1. vacuum-separated ZrO2 (110) slab containing 4 cation planes and constructed from the tetragonal structure (space group P42/nmc), indexed on a 3.6 × 3.6 × 5.2 Å cell, with 2 H2O taken up on each face per 26 Å² cell: r²SCAN+rVV10 (remark: not checked against measurements) mean cation Bader charge in cation layer 1 (counted from the surface, mean of both faces) 2.71 e, mean cation Bader charge in cation layer 2 (counted from the surface, mean of both faces) 2.68 e
2. amorphous Si3N4 with surface densities of 4.3 NH2 and 4.3 NH per nm², reaction N-[C4H8O]* + Mo(NtBu)2(NMe2)2 → N-Mo(NtBu)2(NMe2)* + [C4H8O]NMe2* (Mo(NtBu)2(NMe2)2 = bis(tert-butylimido)bis(dimethylamido)molybdenum) at a full inhibitor layer of butanal (bound by butanal → C4H8O*; 0.9 per nm²), 1.16 nm² cell: ωB97M-V//r²SCAN+rVV10 (remark: not checked against measurements; from a constrained structure, not a true saddle; its edge-sharing tetrahedra may be unusually reactive; one patch of a glass that a learned potential made; the slab has a lower form) transition-state energy (relative to the separated reactants) 4.14 eV
3. Si(100)(2×1) with two Cl atoms per dimer (one on each Si), etch step (*Si)2(*SiCl)SiCl + HF(g) → (*Si)2SiClF + *SiHCl (HF breaking the Si-Si dimer bond), 1.18 nm² cell: r²SCAN+rVV10 (remark: not checked against measurements) adsorption energy before reaction (negative if bound) -0.17 eV, reaction energy (from the separated reactants to the product) -0.61 eV
4. coherently strained Os on Cu(100), 1 monolayer: r²SCAN+rVV10 work function 5.75 eV, shortest distance from the first layer to substrate Cu 2.66 Å, Bader charge per atom of the first layer -0.13 e, magnitude of the top layer's Hirshfeld spin moment per atom 0.00 μB, top layer's d-band centre relative to the Fermi level -1.89 eV
5. IrCl(CO)2(a) → Ir(CO)2(a) + Cl(a) on the Ir(111) facet: RPBE//rev-vdW-DF2 (remark: this method puts whole depositions too far uphill) reaction energy (each species adsorbed separately) 0.03 eV
6. reaction Mo((CH3)3CN)2Cl2(g) → Mo(s) + 2 CH3C(CH2)CH3(g) + Cl2(g) + H2(g) + N2(g): ωB97M-V with measured sublimation enthalpies (remark: this method missed its lab check) reaction enthalpy at 298 K 2.74 eV
7. H3PO4-assisted hydrolysis of the Si–O bond in the silicon oxynitride cluster model SiF3-OSi(NH2)3 in aqueous solution, 3 further explicit waters, etchant at 1 mol/L, an alternative to the lowest path found, associative path: ωB97M-V/C-PCM//B3LYP-D4 (remark: this method missed its lab check; rough, as a constrained structure stands in for a saddle) Gibbs energy barrier at 25 °C (largest rise from the reactants or any minimum reached first) 43.7 kJ/mol
8. C2H2(a) → CHC(a) + H(a) on the Rh(211) facet: rev-vdW-DF2 (remark: not checked against measurements) reaction energy (each species adsorbed separately) -0.43 eV